First-principles data

Pb3Ti2S7 in I4/mmm
functional: DFT (LDA)
remark: doubtful: it includes the strain energy of another functional's geometry
formation energy per atom: -1.03 eV/atom

BaSrHf2O6 in P4/mmm
functional: DFT-PBE
formation energy per atom: -3.39 eV/atom

hexagonal ordered In$_{0.75}$Al$_{0.25}$ in P$\bar{6}$m2, #187
functional: SCAN
remark: doubtful: it includes the strain energy of another functional's geometry
formation energy per atom: 0.11 eV/atom

orthorhombic C$_{4}$Hf$_{2}$NbTa in Imma, #74, 62% unlike-species pairs, Imma ordering
functional: WC
remark: doubtful: it includes the strain energy of another functional's geometry
formation energy per atom: -0.91 eV/atom

cubic GeTe
functional: DFT (LDA)
formation energy per atom: -0.06 eV/atom
expt.: GeTe (R3m): formation enthalpy -7.8 kcal/mol (298 K)

tetragonal Ni$_{2}$Pb$_{2}$Pr in P4/nmm, #129
functional: DFT-PBE
formation energy per atom: -0.21 eV/atom

hexagonal Co$_{6}$NiPt in P$\bar{6}$m2, #187
functional: DFT (LDA)
remark: doubtful: it includes the strain energy of another functional's geometry
formation energy per atom: 0.00 eV/atom

TiO2-II in Pbcn
functional: revPBE
formation energy per atom: -2.96 eV/atom
expt.: TiO2 (rutile, P42/mnm): formation enthalpy -944 kJ/mol (298 K)

Ta2Nb4C3 in C2/m, C2/m order with 50% unlike pairs
functional: SevenNet-0 (machine-learned potential)
formation energy per atom: -0.57 eV/atom

orthorhombic AlAsPSb in Pmn2$_{1}$, #31
functional: TPSS
remark: doubtful: it includes the strain energy of another functional's geometry
formation energy per atom: -0.08 eV/atom

trigonal Ba$_{2}$CaSi$_{6}$ in P$\bar{3}$m1, #164
functional: DFT-PBEsol
formation energy per atom: -0.40 eV/atom

SrAl3Ga in Cmmm
functional: DFT-PBE
formation energy per atom: -0.30 eV/atom